Simulation summary

## mcbirneyite (Cu3V2O8), (010) slab, terminated by O (out of VO2), with VO (out of VO2) and CuO beneath
r²SCAN results
site-projected magnetic moment of the outermost Cu atoms: 0.58 μ_B

## ZnVP2O7 (P21/c), (010) surface, ending in Zn over V
r2SCAN+U results
site-projected magnetic moment of the outermost V atoms: 2.21 μ_B

## Th2S3-type Ti2O3 (Pnma), (101) surface, ending in O over O and TiO
r2SCAN+U results
site-projected magnetic moment of the outermost Ti atoms: 0.40 μ_B

## Sr2FeReO6(001) surface (I4/m), terminated by half a plane of Sr2O2, with FeReO4 beneath
r²SCAN results
site-projected magnetic moment of the outermost Re atoms: 0.51 μ_B
site-projected magnetic moment of the outermost Fe atoms: 3.44 μ_B